Within HSE06 hybrid DFT, a vacancy on the Si site near the SiO2-on-4H-SiC(1-100) interface (1.0 Å into the 4H-SiC from interface 1, at a site bonded to 3 C + 1 O) (remark: one site in one model; the defect moves or rebonds away from this site; includes a wider rearrangement of the stack; its rebonding leaves an atom further out short of a bond; not converged with the cell's size; this method missed its lab check) is found to have a Hubbard U of the defect level, U_eff, with q = -1 as the middle charge state of 1.47 eV and a Hubbard U of the defect level, U_eff, with q = -2 as the middle charge state of 0.04 eV.